First-principles data

When a shorted capacitor of polar (Pca21) ZrO2 (111) between Ru(0001) electrodes (6 cation planes thick, hcp Ru strained to fit the film, abrupt single-domain model, polarization counted from cubic fluorite, with 1/2 H added for each outermost cation at its top interface, polarized away from the top interface, planes counted from the interface that the polarization points away from) is calculated with r2SCAN+rVV10 (remark: not checked against measurements), the out-of-plane polar off-centering of cations relative to anions in cation plane 1 is 0.18 Å, the out-of-plane polar off-centering of cations relative to anions in cation plane 2 is 0.19 Å, the out-of-plane polar off-centering of cations relative to anions in cation plane 3 is 0.18 Å, the out-of-plane polar off-centering of cations relative to anions in cation plane 4 is 0.18 Å, the out-of-plane polar off-centering of cations relative to anions in cation plane 5 is 0.18 Å and the out-of-plane polar off-centering of cations relative to anions in cation plane 6 is 0.23 Å.
When magnesium impurity atoms dissolved in RuTi [No. 221] (element-rich limits at μ_i = μ_i(pure element) or where a vacancy formation energy reaches zero, other compounds neglected) is calculated with RPBE on r2SCAN geometries (remark: the same calculation in r2SCAN missed its lab check; may not be converged with the cell's size; this route is in doubt), the equilibrium E_a for Ti-vacancy-assisted diffusion from the ground-state site, Ru-rich is 4.60 eV and the equilibrium activation energy for diffusion by the Ti vacancy mechanism, relative to its most stable site (Ti-rich limit) is 6.37 eV.
We ran ωB97M-V/SMD//B3LYP-D4 on Si-H bond scission in Si(SiH₃)F₂-H by HF₂⁻ and NH₄⁺ in aqueous solution (model of silicon) (associative reaction path, 1 M etchant as a preformed complex, 3 added explicit waters) (remark: this method missed its lab check) and found that its Gibbs free energy of the reactant complex relative to the separated reactants at 25 °C is 22.7 kJ mol⁻¹, its Gibbs free energy of the first intermediate (adduct) relative to the separated reactants at 25 °C is -5.1 kJ mol⁻¹, its Gibbs free energy of TS2 (Si–F bond formation with H transfer) relative to the separated reactants at 25 °C is 25.7 kJ mol⁻¹, its G_rel of intermediate 2 (adduct, 25 °C, reference: reactants at infinite separation) is 22.3 kJ mol⁻¹, its relative Gibbs energy of transition state 3 (separated reactants = 0), Si–H bond cleavage and H transfer, 25 °C is 32.5 kJ mol⁻¹ and its G(product complex) − G(separated reactants) at 25 °C is -119.9 kJ mol⁻¹.
We ran LAK on r2SCAN geometries on a Zn atom (bonded to 4 O; 2.49 Å from the defect) at an O vacancy with one H 4.2 Å away (charge -1; as H on metal; the missing O was bonded to 2 In and 2 Zn; the metals nearest to the vacant site are In at 1.6 Å, Zn at 2.0 Å, Zn at 2.5 Å, In at 3.1 Å and Zn at 3.3 Å) in amorphous In-Zn oxide (In:Zn = 1:2) (remark: such values missed their lab check; a learned potential made the glass; it may ionize in a larger cell; metals trap two of the electrons, and in HSE06 such forms are almost never as stable as charge +1) and found that its C_Q(⁶⁷Zn) is 20.9 MHz.